HfN (Fm-3m), in tension along [111], other stresses relaxed; r²SCAN (remark: past the first instability in r2SCAN); volumetric strain at a tensile strain of 20%: 10.9 %; volumetric strain at a tensile strain of 22.5%: 12.8 %; volumetric strain at a tensile strain of 25%: 14.9 %; volumetric strain at a tensile strain of 27.5%: 17.0 %; volumetric strain at a tensile strain of 30%: 19.2 %; volumetric strain at a tensile strain of 32.5%: 21.6 %
α-quartz SiO2 (P3221, trigonal), Al_Si-Li_i, charge-state-specific ground-state geometry; DD-r²SCAN (remark: not checked against measurements); P_min (q = 0), lowest principal value of the elastic dipole tensor P_ij (P > 0 for expansion): 1.7 eV; P_2 (q = 0), elastic dipole tensor eigenvalue with P_1 ≤ P_2 ≤ P_3 (positive for expansion): 2.4 eV; maximum eigenvalue of the elastic dipole tensor P_ij for q = 0 (positive = expansive): 5.9 eV
m-HfO2, V_O-V_O, O sites: CN = 3 to Hf, d_avg = 2.08 Å, and CN = 3 to Hf, d_avg = 2.08 Å, M = 1 μB (q = +3), 0 μB (q = +2); HSE06 + one-dimensional multiphonon theory (remark: the pair isn't bound at some charges; from an extrapolated curve; other routes probably dominate; such values missed their lab check badly, and real capture can be far faster); electron trapping cross-section at room temperature, direct multiphonon mechanism, trap charge +3 before capture: 3.8e-19 cm²; electron trapping cross-section at 150 K, direct multiphonon mechanism, trap charge +3 before capture: 7.2e-20 cm²; electron trapping cross-section at 450 K, direct multiphonon mechanism, trap charge +3 before capture: 2.2e-18 cm²; C_n (300 K, direct multiphonon capture, defect charge q = +3 before capture): 3.5e-12 cm³/s; local Arrhenius activation energy of the electron-capture cross-section σ_n at about 300 K, trap charge +3 before capture: 0.10 eV
amorphous Ga-Zn oxide (Ga:Zn = 5:1), H atom (of a hydroxyl; nearest O at 0.973 and 2.10 Å; its O has Ga at 1.90 Å (which has 4 O), Ga at 1.91 Å (4 O)) at an O vacancy holding two H (charge +2; as one H on metal and a hydroxyl; the missing O was bonded to 2 Ga and 1 Zn; nearest metals Ga at 1.8 Å, Ga at 2.1 Å, Zn at 2.5 Å, Ga at 2.9 Å and Ga at 3.1 Å); LAK on r²SCAN geometries (remark: such values missed their lab check, which had only other elements; a learned potential made the glass); ²H quadrupole coupling constant C_Q: 0.273 MHz; asymmetry parameter η of the electric field gradient tensor: 0.09
reaction MoH2(cyclo[CCHCHCHCH])(Cp)* → MoH2(Cp)* + cyclo[CCHCHCHCH]* on Mo/Si-terminated tetragonal MoSi2(110); harmonic transition-state theory on RPBE//rev-vdW-DF2 (remark: an adsorbate's ring lies on the surface, and has nearly left its metal); lg(k_fwd/s⁻¹) at 200 °C: -2.4; lg(k_fwd/s⁻¹) at 300 °C: 0.4; lg(k_fwd/s⁻¹) at 400 °C: 2.4
hydroxylated hexagonal La2O3(0001) with a surface OH concentration of 10.0 × 10¹⁴ cm⁻², Hf atom (in C7H12HfNO; bonded to O, N and 5 C, and to 3 O of the surface) of the adsorbed product of the step O-Hf(C5H5)(NMe2)2* + H2O → O-Hf(C5H5)(NMe2)(OH)* + HNMe2 (earlier: HfCp(NMe2)3 binds at O-H and loses NMe2 as HNMe2), coverage 0.83 × 10¹⁴ cm⁻²; r²SCAN+rVV10 (remark: one of several forms of this termination; the surface is metastable, as it has a lower form; the product may have lower forms); vertical offset Δz from the highest non-H atom of the pre-adsorption surface: 1.0 Å
isolated slab with 8 metal-atom layers built from bulk antipolar Pbca Hf0.5Zr0.5O2 in the (201) orientation, Miller indices referred to a 10.0 × 5.2 × 5.1 Å cell, alternating Hf and Zr planes, 3 H2O adsorbed per 75 Å² cell on each surface; r²SCAN+rVV10 (remark: this method missed its lab check); specific surface energy (mean of both faces, relative to the crystal and free H2O at 0 K): 0.68 J/m^2; reaction energy per H2O taken up by the bare film (negative if exothermic): -1.861 eV
monoclinic-phase (001) HfO2 on top of a-SiO2, O atom (bonded to 2 Hf at 1.92 to 2.39 Å and 1 Y at 2.23 Å; bonded to the added Y; 0.8 Å into the monoclinic HfO2 from the interface) at Y on Hf's site (charge -1; 0.9 Å into the monoclinic HfO2 from the interface) in a stack; HSE06 ΔSCF (remark: atoms' shifts narrowly missed their lab check; one small model of the interface); O 1s core-level shift (CLS) referenced to the same atom in the defect-free cell: -0.47 eV
aqueous cleavage of the Si-Si bond of SiHF-Si on an edge of a ten-atom silicon cage capped with H, as on a (100) face (a cluster model of silicon), by HF2⁻ with NH4⁺, 3 more waters included explicitly, 1 mol dm⁻³ etchant with its components already associated, proceeds associatively; ωB97M-V/C-PCM//B3LYP-D4 (remark: this method missed its lab check; the change with temperature is unreliable); log10 of the Eyring rate constant per bond (s⁻¹) at 80 °C and 1 M preassociated etchant: 1.7
ferroelectric o-phase (Pca21) Hf0.5Zr0.5O2 (001) layer between two grounded Mo (110) contacts, 8 cation planes, ordered alloy, bcc Mo strained to fit the film, single-domain abrupt model, P vs cubic fluorite, top-interface electrode layer of Al instead of Mo, P↓ away from the top; LDA on r²SCAN+rVV10 geometries (remark: not checked against measurements; an electrode reconstructed); normal component of the electric field within the film (negative if directed against the polarisation): 1.2 MV/cm
the aqueous cleavage of the Al-O bond of Al(OH)2(H2O)-OSi(OH)3 (a cluster model of a silicate of Al) by H2O2 (keeping its O-O bond), 3 further explicit waters, etchant at 1 mol/L, a path on which the metal first binds the new group; PBE0-D3(BJ)/SMD//B3LYP-D4 (remark: this method missed its lab check; includes the metal's uptake of water; the metal may hold too few waters; forms with a further bridge, which can be much lower, were left out); G(INT3) − G(separated reactants) at 25 °C with the bond intact and a new non-water group bound to the metal: 24.0 kJ mol⁻¹; free energy of the Al–O bond-breaking transition state TS4 relative to the isolated reactants at 25 °C: 38.0 kJ mol⁻¹
interstitial F near the interface of amorphous HfO2 on amorphous In3GaZn2O8, 0.6 Å into the amorphous HfO2 from interface 2, bonded to 1 Hf at charge +1, bonded to 2 Hf at charge -1; r²SCAN (remark: one site in one model; a metastable level in HSE06; includes a wider rearrangement of the stack; involves a charge at which the stack's own anions bond to each other; not converged with the cell's size; the same calculation in HSE06 missed its lab check); thermodynamic charge-state transition energy (+1/0) measured from the valence band top of amorphous In3GaZn2O8: 0.39 eV
the reaction Al(CH3CH(CH2)CH3)2* → Al(CH3CH(CH2)CH3)* + CH3CH(CH2)CH3* on Al-terminated Ni2Al3(10-11); RPBE//rev-vdW-DF2 (remark: the saddle has no imaginary mode on a rigid slab; the top lies below the separated reactants or products); forward barrier E_a,fwd, referenced to the adsorbed reactant: -0.02 eV
hydrogen-terminated silicon (100) in the 2×1 reconstruction (one H at each end of every dimer), one impact of a neutral 25 eV Ar atom, impinging normally, impact parameters 0.35 Å (H, 1.4 Å above the top) and 0.28 Å (Si, at the top), slab 0 K; r²SCAN molecular dynamics (remark: one trajectory, not a mean); kinetic energy of all atoms neither sputtered nor reflected at the end of the run (544 fs): 3.79 eV; net potential energy gained by the end of the 544 fs simulation: 12.32 eV; energy dissipated by the damping representing the surrounding solid by the end of the 544 fs run: 7.98 eV
amorphous In-Zn-O with In:Zn = 1:2, Zn atom (bonded to 4 O at 1.90 to 2.06 Å) (the lower in coupling of 2 such), non-defective cell, melt-quench realization 5; r²SCAN with semicore states (remark: such values missed their lab check; a learned potential made the glass); C_Q(⁶⁷Zn): 18.6 MHz
gaseous IrH(Me-amd)(OH)(CO), Me-amd: N,N'-dimethylacetamidinate; ωB97X-D3(BJ); total dipole moment: 4.00 D